Simulation summary

Formula & Symmetry & Functional & Directional harmonic mean hole mass ⟨1/m_h*⟩⁻¹ [mₑ] \\
\hline
CsLuSe2 & R-3m & r²SCAN & 0.438 \\